First-principles data

- gaseous AsFCl, name: chlorofluoroarsenic: binary-encounter-Bethe (BEB) theory on Hartree-Fock orbitals with an ωB97M-V threshold (remark: not checked against measurements) k$_{iz}$ (Maxwellian, T$_{e}$ = 2 eV) 2e-16 m³/s, k$_{iz}$ (Maxwellian, T$_{e}$ = 3 eV) 1.5e-15 m³/s, k$_{iz}$ (Maxwellian, T$_{e}$ = 5 eV) 9.5e-15 m³/s, k$_{iz}$ (Maxwellian, T$_{e}$ = 10 eV) 4.9e-14 m³/s
- gaseous BeCl2, name: beryllium dichloride: binary-encounter-Bethe (BEB) theory on Hartree-Fock orbitals with an ωB97M-V threshold (remark: not checked against measurements) k$_{iz}$ (Maxwellian, T$_{e}$ = 2 eV) 1.1e-16 m³/s, k$_{iz}$ (Maxwellian, T$_{e}$ = 3 eV) 1.2e-15 m³/s, k$_{iz}$ (Maxwellian, T$_{e}$ = 5 eV) 9.4e-15 m³/s, k$_{iz}$ (Maxwellian, T$_{e}$ = 10 eV) 5.4e-14 m³/s
- gaseous Zn(dmae), name: (2-dimethylaminoethoxo)zinc: binary-encounter-Bethe (BEB) theory on Hartree-Fock orbitals with an ωB97M-V threshold (remark: not checked against measurements) k$_{iz}$ (Maxwellian, T$_{e}$ = 2 eV) 8.3e-16 m³/s, k$_{iz}$ (Maxwellian, T$_{e}$ = 3 eV) 4.5e-15 m³/s, k$_{iz}$ (Maxwellian, T$_{e}$ = 5 eV) 2.3e-14 m³/s, k$_{iz}$ (Maxwellian, T$_{e}$ = 10 eV) 1.1e-13 m³/s
- gaseous Ru(EtCp)Et(CO)2, name: dicarbonyl(ethyl)(ethylcyclopentadienyl)ruthenium: binary-encounter-Bethe (BEB) theory on Hartree-Fock orbitals with an ωB97M-V threshold (remark: not checked against measurements; Hartree-Fock's electronic state may differ from DFT's) k$_{iz}$ (Maxwellian, T$_{e}$ = 2 eV) 8.8e-16 m³/s, k$_{iz}$ (Maxwellian, T$_{e}$ = 3 eV) 6.1e-15 m³/s, k$_{iz}$ (Maxwellian, T$_{e}$ = 5 eV) 3.8e-14 m³/s, k$_{iz}$ (Maxwellian, T$_{e}$ = 10 eV) 2e-13 m³/s
- gaseous Ru(EtCp)Me(CO)2, name: dicarbonyl(ethylcyclopentadienyl)(methyl)ruthenium: binary-encounter-Bethe (BEB) theory on Hartree-Fock orbitals with an ωB97M-V threshold (remark: not checked against measurements; Hartree-Fock's electronic state may differ from DFT's) k$_{iz}$ (Maxwellian, T$_{e}$ = 2 eV) 8e-16 m³/s, k$_{iz}$ (Maxwellian, T$_{e}$ = 3 eV) 5.6e-15 m³/s, k$_{iz}$ (Maxwellian, T$_{e}$ = 5 eV) 3.5e-14 m³/s, k$_{iz}$ (Maxwellian, T$_{e}$ = 10 eV) 1.8e-13 m³/s
- gaseous Ti(NH3), name: amminetitanium: binary-encounter-Bethe (BEB) theory on Hartree-Fock orbitals with an ωB97M-V threshold (remark: not checked against measurements; Hartree-Fock's electronic state may differ from DFT's) k$_{iz}$ (Maxwellian, T$_{e}$ = 2 eV) 6.6e-15 m³/s, k$_{iz}$ (Maxwellian, T$_{e}$ = 3 eV) 2e-14 m³/s, k$_{iz}$ (Maxwellian, T$_{e}$ = 5 eV) 5.6e-14 m³/s, k$_{iz}$ (Maxwellian, T$_{e}$ = 10 eV) 1.4e-13 m³/s
- gaseous AlH2(NMe3), name: dihydrido(trimethylamine)aluminium: binary-encounter-Bethe (BEB) theory on Hartree-Fock orbitals with an ωB97M-V threshold (remark: not checked against measurements) k$_{iz}$ (Maxwellian, T$_{e}$ = 2 eV) 2e-15 m³/s, k$_{iz}$ (Maxwellian, T$_{e}$ = 3 eV) 8e-15 m³/s, k$_{iz}$ (Maxwellian, T$_{e}$ = 5 eV) 3.2e-14 m³/s, k$_{iz}$ (Maxwellian, T$_{e}$ = 10 eV) 1.2e-13 m³/s
- gaseous AlH(OMe), name: hydrido(methoxo)aluminium: binary-encounter-Bethe (BEB) theory on Hartree-Fock orbitals with an ωB97M-V threshold (remark: not checked against measurements) k$_{iz}$ (Maxwellian, T$_{e}$ = 2 eV) 5.3e-16 m³/s, k$_{iz}$ (Maxwellian, T$_{e}$ = 3 eV) 2.9e-15 m³/s, k$_{iz}$ (Maxwellian, T$_{e}$ = 5 eV) 1.4e-14 m³/s, k$_{iz}$ (Maxwellian, T$_{e}$ = 10 eV) 6.2e-14 m³/s
- gaseous CrBr3, name: chromium tribromide: binary-encounter-Bethe (BEB) theory on Hartree-Fock orbitals with an ωB97M-V threshold (remark: not checked against measurements; its ionization threshold is unsure; Hartree-Fock's electronic state may differ from DFT's) k$_{iz}$ (Maxwellian, T$_{e}$ = 2 eV) 3.2e-16 m³/s, k$_{iz}$ (Maxwellian, T$_{e}$ = 3 eV) 3e-15 m³/s, k$_{iz}$ (Maxwellian, T$_{e}$ = 5 eV) 2.1e-14 m³/s, k$_{iz}$ (Maxwellian, T$_{e}$ = 10 eV) 1.1e-13 m³/s
- gaseous GaMe2(CH2Ph), name: (benzyl)dimethylgallium: binary-encounter-Bethe (BEB) theory on Hartree-Fock orbitals with an ωB97M-V threshold (remark: not checked against measurements) k$_{iz}$ (Maxwellian, T$_{e}$ = 2 eV) 9e-16 m³/s, k$_{iz}$ (Maxwellian, T$_{e}$ = 3 eV) 6e-15 m³/s, k$_{iz}$ (Maxwellian, T$_{e}$ = 5 eV) 3.4e-14 m³/s, k$_{iz}$ (Maxwellian, T$_{e}$ = 10 eV) 1.7e-13 m³/s
- gaseous InF3, name: indium trifluoride: binary-encounter-Bethe (BEB) theory on Hartree-Fock orbitals with an ωB97M-V threshold (remark: not checked against measurements) k$_{iz}$ (Maxwellian, T$_{e}$ = 2 eV) 1.5e-17 m³/s, k$_{iz}$ (Maxwellian, T$_{e}$ = 3 eV) 2.5e-16 m³/s, k$_{iz}$ (Maxwellian, T$_{e}$ = 5 eV) 3e-15 m³/s, k$_{iz}$ (Maxwellian, T$_{e}$ = 10 eV) 2.5e-14 m³/s
- gaseous Mg(thd)2, name: bis(2,2,6,6-tetramethyl-3,5-heptanedionato)magnesium: binary-encounter-Bethe (BEB) theory on Hartree-Fock orbitals with an ωB97M-V threshold (remark: not checked against measurements) k$_{iz}$ (Maxwellian, T$_{e}$ = 2 eV) 1.2e-15 m³/s, k$_{iz}$ (Maxwellian, T$_{e}$ = 3 eV) 9.3e-15 m³/s, k$_{iz}$ (Maxwellian, T$_{e}$ = 5 eV) 6.4e-14 m³/s, k$_{iz}$ (Maxwellian, T$_{e}$ = 10 eV) 3.7e-13 m³/s
- gaseous AsCl2Br, name: bromodichloroarsine: binary-encounter-Bethe (BEB) theory on Hartree-Fock orbitals with an ωB97M-V threshold (remark: not checked against measurements) k$_{iz}$ (Maxwellian, T$_{e}$ = 2 eV) 2.7e-16 m³/s, k$_{iz}$ (Maxwellian, T$_{e}$ = 3 eV) 2.5e-15 m³/s, k$_{iz}$ (Maxwellian, T$_{e}$ = 5 eV) 1.8e-14 m³/s, k$_{iz}$ (Maxwellian, T$_{e}$ = 10 eV) 9.5e-14 m³/s
- gaseous As(SH)2, name: bis(sulfanyl)arsenic: binary-encounter-Bethe (BEB) theory on Hartree-Fock orbitals with an ωB97M-V threshold (remark: not checked against measurements) k$_{iz}$ (Maxwellian, T$_{e}$ = 2 eV) 7.2e-16 m³/s, k$_{iz}$ (Maxwellian, T$_{e}$ = 3 eV) 4.5e-15 m³/s, k$_{iz}$ (Maxwellian, T$_{e}$ = 5 eV) 2.4e-14 m³/s, k$_{iz}$ (Maxwellian, T$_{e}$ = 10 eV) 1e-13 m³/s
- gaseous Nb(O)Me3, name: trimethyloxoniobium: binary-encounter-Bethe (BEB) theory on Hartree-Fock orbitals with an ωB97M-V threshold (remark: not checked against measurements; Hartree-Fock's electronic state may differ from DFT's) k$_{iz}$ (Maxwellian, T$_{e}$ = 2 eV) 2.8e-16 m³/s, k$_{iz}$ (Maxwellian, T$_{e}$ = 3 eV) 2.5e-15 m³/s, k$_{iz}$ (Maxwellian, T$_{e}$ = 5 eV) 1.8e-14 m³/s, k$_{iz}$ (Maxwellian, T$_{e}$ = 10 eV) 9.7e-14 m³/s
- gaseous ZrH2, name: zirconium dihydride: binary-encounter-Bethe (BEB) theory on Hartree-Fock orbitals with an ωB97M-V threshold (remark: not checked against measurements; Hartree-Fock's electronic state may differ from DFT's) k$_{iz}$ (Maxwellian, T$_{e}$ = 2 eV) 9.4e-16 m³/s, k$_{iz}$ (Maxwellian, T$_{e}$ = 3 eV) 4.8e-15 m³/s, k$_{iz}$ (Maxwellian, T$_{e}$ = 5 eV) 2.1e-14 m³/s, k$_{iz}$ (Maxwellian, T$_{e}$ = 10 eV) 7.4e-14 m³/s